DFT results

the Σ29 (520)[001] symmetrical tilt grain boundary in face-centered cubic aluminum was studied in GGA-PBEsol (remark: the same calculation in r2SCAN missed its lab check), where its EGB equals 0.588 J/m².

Within GGA-PBEsol, the Σ53 (6-41)[11-2] symmetric tilt grain boundary in fcc Cu (remark: the same calculation in r2SCAN missed its lab check; may depend on the cell's size) is found to have an EGB of 0.809 J/m².